Simulation summary

Q: What does DFT (r2SCAN) give for the Sc_Hf defect in BaB2HfO6 (R-3, #148) (1 in every 4 substituted)?
A: The computed largest energy gap near the Fermi level is 5.203 eV and the computed energy of the lowest unoccupied state relative to the highest occupied state is 0.000 eV.